Relaxed structures from a DFT study of Ca on Ga's site next to F on N's site in GaN (P63mc)

They can include metastable forms, forms that only their symmetry keeps from distorting, and reference structures, such as a clean host or a free molecule. Many lattices were held, and may come from another functional. Learned potentials proposed many of the starting structures, and made any amorphous part.

A supercell with the defect (1 Ca, 1 F, 77 Ga and 77 N atoms, net moment 1 μB), relaxed in HSE06:
156
Lattice="11.1438 -2.7574 5.1846 -1.592 -8.2721 10.3692 6.3679 -5.5148 -10.3692" pbc="T T T"
N 7.957 -6.433 -8.424
Ga 6.345 -7.351 -7.768
N 9.539 -7.357 -5.823
N 12.693 -7.359 -5.827
N 6.367 -7.349 -5.826
N 4.764 -4.615 -5.794
Ga 6.376 -9.184 -5.197
Ga 4.771 -6.442 -5.174
Ga 7.957 -6.439 -5.169
Ga 11.131 -6.44 -5.179
N 6.392 -9.18 -3.259
N 9.554 -9.194 -3.233
N 12.732 -9.195 -3.237
N 15.913 -9.197 -3.236
N 4.778 -6.447 -3.224
N 7.965 -6.434 -3.224
N 11.142 -6.443 -3.231
N 3.184 -3.691 -3.229
N 6.367 -3.677 -3.239
Ga 7.96 -10.099 -2.586
Ga 11.145 -10.109 -2.592
Ga 14.322 -10.11 -2.598
Ga 4.781 -10.044 -2.608
Ga 6.376 -7.35 -2.584
Ga 9.553 -7.354 -2.588
Ga 12.739 -7.355 -2.598
Ga 15.925 -7.354 -2.57
Ga 4.785 -4.605 -2.604
Ga 7.958 -4.592 -2.6
N 4.793 -9.87 -0.723
N 11.136 -4.604 -0.668
N 3.206 -1.879 -0.653
N 11.151 -10.105 -0.636
N 14.327 -10.108 -0.646
N 7.992 -10.046 -0.64
N 12.738 -7.353 -0.642
N 3.161 -7.309 -0.636
N 6.399 -7.298 -0.638
N 9.564 -7.331 -0.638
N 4.792 -4.602 -0.648
N 7.965 -4.575 -0.647
Ca 4.917 -11.978 -0.076
Ga 11.159 -11.94 0.009
Ga 14.319 -11.939 -0.011
Ga 3.194 -9.157 -0.015
Ga 9.579 -9.157 0.008
Ga 12.742 -9.188 0
Ga 6.381 -9.131 -0.002
Ga 4.783 -6.437 -0.009
Ga 7.976 -6.405 0.001
Ga 11.152 -6.432 -0.007
Ga 14.331 -6.447 0
Ga 3.209 -3.726 -0.007
Ga 6.372 -3.671 -0.004
Ga 8.03 -11.862 0.086
Ga 1.589 -1.228 0.067
N 14.314 -11.937 1.929
N 3.194 -9.188 1.947
N 4.777 -6.432 1.949
N 11.143 -6.445 1.949
N 3.186 -3.674 1.945
N 6.368 -3.676 1.95
N 9.555 -3.697 1.928
N 9.546 -14.701 1.957
N 8.006 -11.926 2.041
N 11.154 -11.947 1.96
N 6.375 -9.184 1.961
N 9.56 -9.187 1.96
N 12.734 -9.191 1.953
N 1.588 -6.432 1.963
N 7.962 -6.434 1.954
N 4.786 -11.952 2.153
Ga 9.581 -12.87 2.627
Ga 12.746 -12.87 2.594
Ga 6.386 -12.847 2.633
Ga 4.782 -10.11 2.62
Ga 7.964 -10.083 2.624
Ga 11.146 -10.111 2.599
Ga 14.324 -10.108 2.599
Ga 3.19 -7.358 2.58
Ga 6.367 -7.351 2.593
Ga 9.548 -7.354 2.591
Ga 12.733 -7.36 2.592
Ga 1.593 -4.59 2.582
Ga 4.78 -4.598 2.59
Ga 7.957 -4.6 2.592
Ga 11.134 -4.612 2.571
Ga 3.196 -1.841 2.606
Ga 6.364 -1.839 2.594
N 14.162 -15.735 4.475
N 12.746 -12.871 4.548
N 1.615 -10.128 4.522
N 3.187 -7.356 4.536
N 6.354 -7.364 4.548
N 9.529 -7.381 4.546
N 12.726 -7.349 4.55
N 11.105 -4.654 4.538
N 1.596 -4.587 4.531
N 4.767 -4.601 4.542
N 7.927 -4.642 4.541
N 6.39 -12.885 4.582
N 9.566 -12.872 4.574
N 4.774 -10.095 4.581
N 7.952 -10.108 4.573
N 11.14 -10.114 4.555
Ga 1.619 -6.416 5.139
Ga 12.717 -14.731 5.17
Ga 4.776 -11.953 5.16
Ga 7.968 -11.951 5.193
Ga 11.161 -11.955 5.193
Ga 3.183 -9.19 5.187
Ga 6.36 -9.192 5.202
Ga 9.546 -9.209 5.196
Ga 12.723 -9.186 5.19
Ga 7.94 -6.457 5.186
Ga 11.106 -6.485 5.185
Ga 4.774 -6.436 5.183
Ga 3.187 -3.676 5.185
Ga 6.36 -3.681 5.176
Ga 9.499 -3.7 5.175
N 12.736 -14.717 7.132
N 7.963 -11.944 7.143
N 3.172 -9.185 7.146
N 1.601 -6.429 7.118
N 4.767 -6.434 7.139
N 7.954 -6.439 7.139
N 11.14 -6.433 7.137
N 11.152 -11.949 7.15
N 6.363 -9.19 7.153
N 9.553 -9.193 7.151
Ga 0 -7.399 7.394
Ga 9.549 -12.876 7.755
Ga 12.758 -12.881 7.752
Ga 1.596 -10.13 7.753
Ga 4.769 -10.115 7.772
Ga 7.955 -10.11 7.776
Ga 11.144 -10.111 7.781
Ga 3.184 -7.353 7.791
Ga 6.361 -7.351 7.777
Ga 9.545 -7.351 7.776
F -0.15 -7.905 9.301
N 4.761 -10.104 9.726
N 7.951 -10.104 9.729
N 3.19 -7.339 9.742
N 6.367 -7.349 9.723
N 9.552 -7.342 9.727
N 11.139 -10.11 9.758
Ga 11.151 -12.001 10.285
Ga 9.519 -9.17 10.347
Ga 7.964 -11.948 10.352
Ga 3.18 -9.179 10.378
Ga 6.352 -9.185 10.358
N 11.145 -12.02 12.23
N 6.349 -9.184 12.299
N 9.533 -9.179 12.337
Ga 7.909 -10.138 12.954
